Pu2RhCu3 [R-3m]; r²SCAN; plasma frequency 2.30 eV; rms Fermi velocity 2.07 ×10⁵ m/s; resistivity times mean free path 21.5 ×10⁻¹⁶ Ω m²; lowest plasma frequency 2.03 eV; highest plasma frequency 2.43 eV; resistivity times mean free path along best axis 19.8 ×10⁻¹⁶ Ω m²
Li5Mg2Ag5 [C2/m]; r²SCAN; nearest neighbours (Li–Ag) 2.75 Å; nearest neighbours (Li–Li) 2.78 Å; nearest neighbours (Mg–Ag) 2.81 Å
K2Ag2NpTe4 [C2/m], 237Np Mössbauer parameters; r²SCAN+rVV10; isomer shift against NpAl2 (Np) 8 mm/s
Sr3Cu2Al2 [Pbcm]; r²SCAN; formation energy -0.14 eV/atom
Mn2FeSnO6 [P1]; r²SCAN + spin-orbit coupling; magnetic anisotropy constant 0.64 MJ/m³; magnetic anisotropy energy 0.15 meV per magnetic atom; magnetic anisotropy field 3.8 T; magnetic hardness parameter 2.14; bound on the energy product 35 kJ/m³; spin magnetisation 0.42 T
CaY2Al6 [P6/mmm]; r²SCAN; interband ε2 (0.5 eV) 32; interband ε2 (0.75 eV) 28; interband ε2 (1 eV) 23; interband ε2 (1.25 eV) 17; interband ε2 (1.5 eV) 19; interband ε2 (2 eV) 23
BaAgBr3 [C2/m]; r²SCAN+rVV10; mean Bader charge (Ag) 0.49 e; mean Bader charge (Ba) 1.57 e; mean Bader charge (Br) -0.69 e
ordered Zr0.5Ti0.5Nb [P4mm]; r²SCAN; plasma frequency 4.57 eV; rms Fermi velocity 3.36 ×10⁵ m/s; resistivity times mean free path 8.46 ×10⁻¹⁶ Ω m²; lowest plasma frequency 3.90 eV; highest plasma frequency 4.88 eV; resistivity times mean free path along best axis 7.48 ×10⁻¹⁶ Ω m²
ZrMnNi6 [P4/mmm]; r²SCAN; wavelength (dip in reflectance) 480 nm; reflectance (dip in reflectance) 59 %
AmVSi2O7 [C2]; r²SCAN+U shifted to the HSE06 gap; onset of direct absorption at 1 per μm 2.96 eV; calculated onset above band gap 0.09 eV; onset of direct absorption at 10 per μm 3.53 eV; direct absorption at 589 nm 0.00 per μm; efficiency of an ideal solar cell 0.5 μm thick by direct absorption 4.4 %
PbZnCoF6 [P-31c]; r²SCAN+U; sizes of spin moments (with spin-orbit coupling, Co) 2.65 μB; net spin moment (with spin-orbit coupling) 3.00 μB per formula unit
Li4Fe3Cr3Nb2O16 [Cm]; r²SCAN+U; mean Bader basin volume (Li) 3.0 Å³; mean Bader basin volume (Fe) 7.6 Å³; mean Bader basin volume (Cr) 7.7 Å³; mean Bader basin volume (Nb) 9.2 Å³; mean Bader basin volume (O) 13.3 Å³
CsCaVO4 [P21/m]; r²SCAN shifted to the HSE06 gap; refractive index at 589 nm (along b) 1.77; refractive index at 589 nm (nearly perpendicular to the ab plane) 1.80; refractive index at 589 nm (at 3° from a) 1.86
Au3Ga2Te4 [C2/c]; r²SCAN+rVV10; states at Fermi level with spin-orbit coupling 0.14 per eV per atom
CaMg2TcN4 [Pmn21]; r²SCAN; mean electron effective mass 3.30 m_e
Na3B20 [Cmmm]; r²SCAN; resistivity times mean free path along worst axis 62.2 ×10⁻¹⁶ Ω m²